Formula	Symmetry	Functional	Result
orthorhombic GaLa6Zn2	#69	r2SCAN meta-GGA	number of electrons in occupied 5d states per La atom 2.4; centroid of the occupied La 5d PDOS (E_F = 0) -1.28 eV; number of electrons in occupied 4f states per La atom 0.1; centroid of the occupied La 4f PDOS (E_F = 0) -0.81 eV; number of electrons in occupied 3d states per Zn atom 9.9; centroid of the occupied Zn 3d PDOS (E_F = 0) -7.21 eV
tetragonal Ba2CuPt3Zn4	#115	r2SCAN meta-GGA	number of electrons in occupied 5p states per Ba atom 6.0; centroid of the occupied Ba 5p PDOS (E_F = 0) -13.40 eV; number of electrons in occupied 5d states per Pt atom 9.5; centroid of the occupied Pt 5d PDOS (E_F = 0) -2.96 eV; number of electrons in occupied 3d states per Cu atom 9.9; centroid of the occupied Cu 3d PDOS (E_F = 0) -2.92 eV
orthorhombic BeHgTe2	#26	r2SCAN+rVV10	number of electrons in occupied 5d states per Hg atom 10; occupied Hg 5d band center relative to the valence band maximum -7.27 eV; number of electrons in occupied 5s states per Te atom 1.6; occupied Te 5s band center relative to the valence band maximum -11.63 eV; number of electrons in occupied 5p states per Te atom 4.5; occupied Te 5p band center relative to the valence band maximum -2.90 eV
CaInGaF6	P312	r2SCAN meta-GGA	number of electrons in occupied 4p states per Ga atom 0.6; occupied Ga 4p band center relative to the valence band maximum -5.29 eV; number of electrons in occupied 2p states per F atom 5.6; occupied F 2p band center relative to the valence band maximum -3.96 eV
Zr2TiAs2	P4/mbm	r2SCAN meta-GGA	number of electrons in occupied 4d states per Zr atom 3.3; centroid of the occupied Zr 4d PDOS (E_F = 0) -2.70 eV; number of electrons in occupied 3d states per Ti atom 2.9; centroid of the occupied Ti 3d PDOS (E_F = 0) -1.60 eV; number of electrons in occupied 4s states per As atom 1.5; centroid of the occupied As 4s PDOS (E_F = 0) -12.26 eV
V7Ga3	C2/m	r2SCAN meta-GGA	number of electrons in occupied 3d states per V atom 3.9; centroid of the occupied V 3d PDOS (E_F = 0) -1.60 eV; number of electrons in occupied 4s states per Ga atom 1.2; centroid of the occupied Ga 4s PDOS (E_F = 0) -7.13 eV; number of electrons in occupied 4p states per Ga atom 2.7; centroid of the occupied Ga 4p PDOS (E_F = 0) -2.90 eV
monoclinic Br2Cl3FK6	#12	r2SCAN+rVV10	number of electrons in occupied 2p states per F atom 5.8; occupied F 2p band center relative to the valence band maximum -1.14 eV
monoclinic AgMo2O13P3	#14	r2SCAN+U	number of electrons in occupied 4d states per Ag atom 9.9; occupied Ag 4d band center relative to the valence band maximum -1.44 eV; number of electrons in occupied 4d states per Mo atom 3.5; occupied Mo 4d band center relative to the valence band maximum -4.82 eV; number of electrons in occupied 3p states per P atom 1.1; occupied P 3p band center relative to the valence band maximum -6.61 eV
monoclinic AgBi2Pd8	#12	r2SCAN meta-GGA	number of electrons in occupied 6p states per Bi atom 3.0; centroid of the occupied Bi 6p PDOS (E_F = 0) -4.13 eV
monoclinic Al5MgPt6	#12	r2SCAN meta-GGA	number of electrons in occupied 5d states per Pt atom 9.1; centroid of the occupied Pt 5d PDOS (E_F = 0) -4.36 eV; number of electrons in occupied 3p states per Al atom 2.3; centroid of the occupied Al 3p PDOS (E_F = 0) -5.08 eV
tetragonal CCr2Si2Y	#123	r2SCAN meta-GGA	number of electrons in occupied 2p states per C atom 3.2; centroid of the occupied C 2p PDOS (E_F = 0) -4.43 eV
triclinic C8H7IO3	#2	r2SCAN+rVV10	number of electrons in occupied 2p states per C atom 2.7; occupied C 2p band center relative to the valence band maximum -4.88 eV; number of electrons in occupied 1s states per H atom 0.6; occupied H 1s band center relative to the valence band maximum -6.02 eV; number of electrons in occupied 2p states per O atom 4.6; occupied O 2p band center relative to the valence band maximum -4.47 eV
Sc12Pd6Bi	Im-3	r2SCAN meta-GGA	number of electrons in occupied 3d states per Sc atom 1.8; centroid of the occupied Sc 3d PDOS (E_F = 0) -1.57 eV; number of electrons in occupied 4d states per Pd atom 9.2; centroid of the occupied Pd 4d PDOS (E_F = 0) -3.88 eV; number of electrons in occupied 6s states per Bi atom 1.7; centroid of the occupied Bi 6s PDOS (E_F = 0) -11.86 eV
TbPuPBr2	P3m1	r2SCAN+rVV10	number of electrons in occupied 4p states per Br atom 5.2; centroid of the occupied Br 4p PDOS (E_F = 0) -4.63 eV
monoclinic Ag2BrHgI3	#8	r2SCAN+rVV10	number of electrons in occupied 4d states per Ag atom 9.9; occupied Ag 4d band center relative to the valence band maximum -2.68 eV; number of electrons in occupied 5d states per Hg atom 10; occupied Hg 5d band center relative to the valence band maximum -6.48 eV; number of electrons in occupied 5p states per I atom 5.4; occupied I 5p band center relative to the valence band maximum -2.11 eV
tetragonal AsBi2Mg4Rb	#123	r2SCAN+rVV10	number of electrons in occupied 4s states per As atom 1.8; occupied As 4s band center relative to the valence band maximum -11.02 eV; number of electrons in occupied 4p states per As atom 5.0; occupied As 4p band center relative to the valence band maximum -3.04 eV
tetragonal GaNb2Ta	#123	r2SCAN meta-GGA	number of electrons in occupied 5d states per Ta atom 3.9; centroid of the occupied Ta 5d PDOS (E_F = 0) -1.94 eV; number of electrons in occupied 4d states per Nb atom 4.3; centroid of the occupied Nb 4d PDOS (E_F = 0) -2.13 eV; number of electrons in occupied 4s states per Ga atom 1.0; centroid of the occupied Ga 4s PDOS (E_F = 0) -7.18 eV
Pd3Au12In	P4/mmm	r2SCAN meta-GGA	number of electrons in occupied 5p states per In atom 2.4; centroid of the occupied In 5p PDOS (E_F = 0) -4.37 eV
tetragonal Co4Y	#139	r2SCAN meta-GGA	number of electrons in occupied 4d states per Y atom 2.3; centroid of the occupied Y 4d PDOS (E_F = 0) -2.64 eV; number of electrons in occupied 3d states per Co atom 7.7; centroid of the occupied Co 3d PDOS (E_F = 0) -2.91 eV
monoclinic Cs2NiS4V	#15	r2SCAN+rVV10	number of electrons in occupied 3p states per S atom 4.8; occupied S 3p band center relative to the valence band maximum -3.06 eV
Cd4Te3S	Pmm2	r2SCAN+rVV10	number of electrons in occupied 4d states per Cd atom 10; occupied Cd 4d band center relative to the valence band maximum -8.33 eV; number of electrons in occupied 5s states per Te atom 1.9; occupied Te 5s band center relative to the valence band maximum -10.79 eV; number of electrons in occupied 5p states per Te atom 5.1; occupied Te 5p band center relative to the valence band maximum -1.99 eV
monoclinic BiIrSb	#14	r2SCAN meta-GGA	number of electrons in occupied 5d states per Ir atom 8.1; centroid of the occupied Ir 5d PDOS (E_F = 0) -3.01 eV; number of electrons in occupied 6s states per Bi atom 1.8; centroid of the occupied Bi 6s PDOS (E_F = 0) -11.09 eV; number of electrons in occupied 6p states per Bi atom 3.1; centroid of the occupied Bi 6p PDOS (E_F = 0) -3.08 eV
CaZn2(OH)6·2H2O	P21/c	r2SCAN meta-GGA	number of electrons in occupied 3d states per Zn atom 9.9; occupied Zn 3d band center relative to the valence band maximum -3.59 eV; number of electrons in occupied 2p states per O atom 5.2; occupied O 2p band center relative to the valence band maximum -2.69 eV; number of electrons in occupied 1s states per H atom 0.3; occupied H 1s band center relative to the valence band maximum -5.84 eV
monoclinic AcBrMoO4	#12	r2SCAN meta-GGA	number of electrons in occupied 2p states per O atom 4.7; occupied O 2p band center relative to the valence band maximum -3.37 eV; number of electrons in occupied 4p states per Br atom 5.4; occupied Br 4p band center relative to the valence band maximum -0.99 eV
hexagonal sodium zinc arsenate	#173	r2SCAN meta-GGA	number of electrons in occupied 3d states per Zn atom 9.9; occupied Zn 3d band center relative to the valence band maximum -3.79 eV; number of electrons in occupied 4s states per As atom 0.5; occupied As 4s band center relative to the valence band maximum -8.22 eV; number of electrons in occupied 4p states per As atom 1.2; occupied As 4p band center relative to the valence band maximum -4.41 eV
tetragonal Au4RhSc5	#123	r2SCAN meta-GGA	number of electrons in occupied 3d states per Sc atom 1.8; centroid of the occupied Sc 3d PDOS (E_F = 0) -2.50 eV; number of electrons in occupied 4d states per Rh atom 8.5; centroid of the occupied Rh 4d PDOS (E_F = 0) -2.81 eV; number of electrons in occupied 5d states per Au atom 9.6; centroid of the occupied Au 5d PDOS (E_F = 0) -5.24 eV
orthorhombic AuMg2Pd3	#65	r2SCAN meta-GGA	number of electrons in occupied 4d states per Pd atom 9.6; centroid of the occupied Pd 4d PDOS (E_F = 0) -2.65 eV; number of electrons in occupied 5d states per Au atom 9.8; centroid of the occupied Au 5d PDOS (E_F = 0) -4.48 eV
monoclinic Cs3K2O6Tc	#12	r2SCAN meta-GGA	number of electrons in occupied 2p states per O atom 5.0; occupied O 2p band center relative to the valence band maximum -1.48 eV
Bi3SbO7	P-1	r2SCAN meta-GGA	number of electrons in occupied 6s states per Bi atom 1.8; occupied Bi 6s band center relative to the valence band maximum -8.22 eV; number of electrons in occupied 6p states per Bi atom 1.3; occupied Bi 6p band center relative to the valence band maximum -3.75 eV; number of electrons in occupied 5s states per Sb atom 0.7; occupied Sb 5s band center relative to the valence band maximum -8.30 eV
hexagonal PdTc3	#194	r2SCAN meta-GGA	number of electrons in occupied 4d states per Tc atom 6.0; centroid of the occupied Tc 4d PDOS (E_F = 0) -3.05 eV; number of electrons in occupied 4d states per Pd atom 9.1; centroid of the occupied Pd 4d PDOS (E_F = 0) -4.20 eV
orthorhombic Al8Co3Cu2	#65	r2SCAN meta-GGA	number of electrons in occupied 3d states per Co atom 8.1; centroid of the occupied Co 3d PDOS (E_F = 0) -1.71 eV; number of electrons in occupied 3d states per Cu atom 9.7; centroid of the occupied Cu 3d PDOS (E_F = 0) -4.27 eV; number of electrons in occupied 3p states per Al atom 2.2; centroid of the occupied Al 3p PDOS (E_F = 0) -3.71 eV
monoclinic GaS3Sb	#14	r2SCAN+rVV10	number of electrons in occupied 3p states per S atom 4.6; occupied S 3p band center relative to the valence band maximum -2.39 eV